DFT results

We ran LDA on Ta$_{5}$V$_{3}$N$_{8}$ (tantalum vanadium nitride) (No. 42) (under +3.38% shear between [001] and [100]) and found that its calculated electronic band gap is 0.00 eV.

When SnSi7Ge8 (Cm) is calculated with GFN1-xTB (tight binding), the calculated electronic band gap is 0.31 eV.

When In$_{5}$B$_{3}$N$_{8}$ (No. 35) is calculated with GGA-PBEsol, the calculated electronic band gap is 0.41 eV.

We ran r²SCAN on Mn2Co3Ni3 (Pmm2) (+6.75% shear strain between [100] and [001]) and found that its calculated electronic band gap is 0.00 eV.

We ran PBE+D3(BJ) on Cu$_{4}$SiCO$_{6}$ (No. 5) (external pressure of 8 GPa) and found that its calculated electronic band gap is 1.45 eV.

When ordered Sc$_{0.5}$Al$_{0.5}$N (No. 156) (in the InAlN$_{2}$ lattice) is calculated with LDA, the calculated electronic band gap is 2.94 eV.

When Ga$_{4}$TeSe$_{2}$S (No. 156) (-1.5% (0001) biaxial strain) is calculated with PBE+D3(BJ), the calculated electronic band gap is 0.59 eV.

As measured, MoC (phase not stated) at ambient pressure has a band gap of 0 eV (a metal, no gap). We ran r²SCAN on γ-MoC (external pressure of 10 GPa) and found that its calculated electronic band gap is 0.00 eV.

In experiments on GaAs (F-43m), the band gap is 1.43 eV (bulk). When wurtzite GaAs (No. 186) is calculated with GW (G₀W₀@PBE), the calculated electronic band gap is 1.27 eV.

When InGaCdO$_{4}$ (indium gallium cadmium oxide) (No. 160) is calculated with revPBE, the calculated electronic band gap is 0.82 eV.

We ran HSE06@PBE on RbAsF$_{6}$ (No. 148) (-2.4% strain along [0001], no Poisson relaxation) and found that its calculated electronic band gap is 7.53 eV.

We ran RPBE on a sheet of GaAsSe2Te and found that its calculated electronic band gap is 0.32 eV.